First-principles data

PbHfO3 in Pbam was studied in r2SCAN meta-GGA, where its density equals 10.22 g/cm³ and its cohesive energy equals 6.30 eV/atom.

Li3SrTa4O12 in Im-3, no. 204 was studied in r2SCAN+rVV10, where its density equals 7.67 g/cm³, its energy above competing phases equals 31 meV/atom, its cohesive energy equals 6.75 eV/atom and its states at Fermi level equals 0.15 per eV per atom.

In experiments on Ag2HgGeS4 (orthorhombic), the density is 5.629 g/cm³ (X-ray density). Ag2HgGeS4 in I-42m, no. 121 was studied in r2SCAN meta-GGA, where its density equals 5.53 g/cm³, its energy above competing phases equals 11 meV/atom and its cohesive energy equals 3.03 eV/atom.

Within r2SCAN meta-GGA, Re4Al3 in I4/mmm, no. 139 is found to have a density of 13.82 g/cm³, an energy above competing phases of 229 meV/atom, a cohesive energy of 5.96 eV/atom and a states at Fermi level of 0.84 per eV per atom.

Within r2SCAN+U, Ni(ClO4)2 in Pa-3 is found to have a density of 3.39 g/cm³ and an energy above competing phases of 50 meV/atom.

As measured, SiSeS (phase not stated) has a density of 2.67 g/cm³ (orthorhombic, shock-synthesised, X-ray density). Within vdW-DF-cx, SiSeS in P21/c, no. 14 is found to have a density of 3.13 g/cm³ and an energy above competing phases of 7 meV/atom.

PaTe5 in Cmcm was studied in vdW-DF-cx, where its density equals 6.83 g/cm³, its energy above competing phases equals 78 meV/atom and its states at Fermi level equals 0.59 per eV per atom.

Ge5P12S5 in Pm, no. 6 was studied in r2SCAN+rVV10, where its density equals 3.17 g/cm³, its energy above competing phases equals 68 meV/atom and its cohesive energy equals 3.64 eV/atom.

ordered Ga0.2Al0.8As in R3m, no. 160 was studied in r2SCAN meta-GGA, where its density equals 4.01 g/cm³, its energy above competing phases equals 1 meV/atom and its cohesive energy equals 3.75 eV/atom.

Experiment gives WSe2 (P63/mmc) a density of 9.2 g/cm³ (hexagonal, 298 K). Within r2SCAN+D4, 2H-tungsten(IV) selenide in P63/mmc, no. 194 is found to have a density of 9.09 g/cm³ and an energy above competing phases of -617 meV/atom.

La2GaGe2 in C2/m, no. 12 was studied in r2SCAN meta-GGA, where its density equals 6.47 g/cm³, its energy above competing phases equals 17 meV/atom, its cohesive energy equals 4.57 eV/atom and its states at Fermi level equals 0.25 per eV per atom.

WSi4As2P4 in P-6m2, no. 187 was studied in rev-vdW-DF2, where its density equals 4.26 g/cm³ and its energy above competing phases equals 36 meV/atom.

Within r2SCAN+U, CuZnVO4 in R-3 is found to have a density of 4.33 g/cm³ and an energy above competing phases of 20 meV/atom.

Mg4FeRh5 in P4/mmm, no. 123 was studied in r2SCAN meta-GGA, where its density equals 7.67 g/cm³, its energy above competing phases equals 3 meV/atom, its cohesive energy equals 4.31 eV/atom and its states at Fermi level equals 0.36 per eV per atom.

Sc8O6N in Fm-3m, no. 225 was studied in r2SCAN meta-GGA, where its density equals 4.37 g/cm³, its energy above competing phases equals 35 meV/atom and its states at Fermi level equals 0.35 per eV per atom.

Within r2SCAN+rVV10, Te4S in C2, no. 5 is found to have a density of 5.58 g/cm³, an energy above competing phases of 31 meV/atom and a cohesive energy of 2.59 eV/atom.